Calculations on the calcium magnesium boride CaMg3B16 (space group Pm) with DFT-PBEsol yield a formation energy referenced to the Pnma phases of MgB4 and CaB4 of 12.07 meV atom⁻¹.